* orthorhombic ScSn<sub>2</sub>NbO<sub>6</sub> (Amm2, No. 38): RPBE (remark: doubtful) m<sub>e</sub>* 0.43 m₀
* rhombohedral MgZn<sub>5</sub>O<sub>6</sub> (R3, No. 146), biaxially strained by -1% in the (0001) plane: vdW-DF-cx m<sub>e</sub>* 0.19 m₀
* SrCaHfTiO6 (F-43m): PBEsol m<sub>e</sub>* 0.59 m₀
* Mg3Zn5O8 (P3m1), +3% uniaxial strain along [1-100]: PBE m<sub>e</sub>* 0.25 m₀
* perovskite MgGeO<sub>3</sub>, uniaxially strained by -1.5% along [001]: mBJ m<sub>e</sub>* 0.46 m₀
* defect chalcopyrite ZnGa<sub>2</sub>S<sub>4</sub>, uniaxially strained by +1% along [100]: GLLB-SC m<sub>e</sub>* 0.25 m₀
* monoclinic ordered CuIn<sub>0.5</sub>Al<sub>0.5</sub>O<sub>2</sub> (P2/m, No. 10): PW91 m<sub>e</sub>* 0.50 m₀
* tetragonal ordered Mg<sub>0.5</sub>Zn<sub>0.5</sub>O (P-4m2, No. 115), under biaxial strain of -2.4% in the (110) plane, other dimensions fixed: WC m<sub>e</sub>* 0.26 m₀
* orthorhombic ordered Hg<sub>0.4</sub>Zn<sub>0.6</sub>S<sub>0.8</sub>Se<sub>0.2</sub> (Imm2, No. 44): PBE m<sub>e</sub>* 0.06 m₀
* monoclinic YInGa<sub>4</sub>Al<sub>2</sub>N<sub>8</sub> (Pm, No. 6), uniaxially strained by +1.2% along [100]: PBE m<sub>e</sub>* 0.19 m₀
* triclinic Cs<sub>2</sub>SiTe<sub>4</sub> (P-1, No. 2): PBEsol m<sub>e</sub>* 0.67 m₀
* orthorhombic ordered Ga<sub>0.75</sub>Al<sub>0.25</sub>P<sub>0.5</sub>Sb<sub>0.5</sub> (I2<sub>1</sub>2<sub>1</sub>2<sub>1</sub>, No. 24): PBE (remark: doubtful: the gap is so narrow that the bands may be inverted) m<sub>e</sub>* 0.04 m₀
* rhombohedral Pb<sub>3</sub>Si<sub>3</sub>N<sub>8</sub> (R3, No. 146): PBEsol (remark: doubtful: the gap is so narrow that the bands may be inverted) m<sub>e</sub>* 0.13 m₀
* alpha-quartz SiO<sub>2</sub>, biaxially strained by +0.5% in the (0001) plane: r2SCAN (remark: doubtful: the differences between the cells may be largely numerical noise or rounding) m<sub>e</sub>* 0.50 m₀ [observed: SiO2 (amorphous): electron mass 0.5 m_e (film, tunnelling effective mass, thermally grown thin oxide, Fowler-Nordheim tunnelling)]
* rhombohedral LiBiO<sub>3</sub> (R-3c, No. 167), in the unit cell of LiNbO<sub>3</sub>: mBJ m<sub>e</sub>* 0.66 m₀
* monoclinic ordered Si<sub>2.5</sub>Ge<sub>0.5</sub>N<sub>4</sub> (Cc, No. 9), -2.4% [100] uniaxial strain, lateral dimensions fixed: revPBE+D3(BJ) m<sub>e</sub>* 0.60 m₀
* tetragonal NaAlTe<sub>2</sub> (I4/mcm, No. 140): WC m<sub>e</sub>* 0.28 m₀
* trigonal Mg<sub>3</sub>CdZn<sub>2</sub>S<sub>6</sub> (P3m1, No. 156): PBE m<sub>e</sub>* 0.20 m₀
* beta-NaS (P63/mmc), -3% biaxial strain in the (11-20) plane: PBE+D3 m<sub>e</sub>* 0.59 m₀
* tetragonal LaPbAlTiO<sub>6</sub> (P4<sub>2</sub>/mmc, No. 131), biaxially strained by -2% in the (001) plane: PBEsol (remark: doubtful) m<sub>e</sub>* 1.26 m₀
* SrAl2HfO6 (R32), at 4 GPa: LDA m<sub>e</sub>* 0.76 m₀
* tetragonal Ag<sub>4</sub>HfS<sub>4</sub> (I-42m, No. 121): PBEsol m<sub>e</sub>* 0.30 m₀
* orthorhombic SrMgO<sub>2</sub> (Pnma, No. 62): PBE m<sub>e</sub>* 0.36 m₀
* rhombohedral Ag<sub>6</sub>AsPS<sub>6</sub> (R3, No. 146), uniaxially strained by -1.2% along [0001]: r2SCAN m<sub>e</sub>* 0.47 m₀
* CsKAgInCl6 (P42/mmc): PBEsol m<sub>e</sub>* 0.26 m₀
* orthorhombic YCrO<sub>3</sub> (Pnma, No. 62), biaxially strained by +1% in the (100) plane: PBE (remark: not the ground state; doubtful) m<sub>e</sub>* 2.25 m₀
* trigonal Sr<sub>3</sub>MgNb<sub>2</sub>O<sub>9</sub> (P-3m1, No. 164), uniaxially strained by -0.5% along [11-20]: RPBE m<sub>e</sub>* 0.70 m₀
* orthorhombic ordered Sn<sub>0.5</sub>Ge<sub>0.5</sub>O<sub>2</sub> (Pnc2, No. 30), biaxially strained by +1.5% in the (001) plane: rev-vdW-DF2 m<sub>e</sub>* 0.16 m₀
* monoclinic YScAl<sub>2</sub>N<sub>4</sub> (C2/m, No. 12): LDA (remark: doubtful) m<sub>e</sub>* 0.32 m₀
* monoclinic Bi<sub>3</sub>V<sub>3</sub>N<sub>8</sub> (Pm, No. 6), uniaxially strained by -1.2% along [100]: PBE (remark: doubtful) m<sub>e</sub>* 0.68 m₀
* HfTiO4 (Pmc21), +0.75% biaxial strain in the (100) plane: r²SCAN+D3(BJ)-ATM m<sub>e</sub>* 1.62 m₀
* monoclinic Ge<sub>2</sub>SiN<sub>4</sub> (Cc, No. 9), biaxially strained by -1.5% in the (001) plane: PBEsol m<sub>e</sub>* 0.31 m₀